First-principles data

## AlCuAu2 (P4/mmm, tetragonal)
MS-PBEl results
mean density of states in a window of roughly ±0.2 eV centred on E_F: 0.267 states/eV per atom
average band velocity magnitude at E_F: 10.94 10⁵ m/s

## Cu2ZrSc (P4mm, tetragonal)
hybrid DFT (HSE06) results
c13: 77.71 GPa
c33: 139.1 GPa
c44: 55.39 GPa
ν_VRH: 0.310
polycrystalline longitudinal sound velocity: 4.940 km s⁻¹
shear sound speed (polycrystalline): 2.590 km s⁻¹

## ZrZn2O4 (C2/m, monoclinic)
SCAN+rVV10 results
electron band mass: 0.38 m_0

## LaYMo2N6 (Pm), +2.4% uniaxial strain along [001]
DFT (r2SCAN) results
computed bandgap: 1.48 eV